LuCu2O4 in I41/a by DFT-r2SCAN → volume per atom 10.6 Å3/atom
Al1 Pd2 S3 in No. 8 by PET-MAD-S 1.6 (machine-learned potential) → volume per atom 19.1 Å3/atom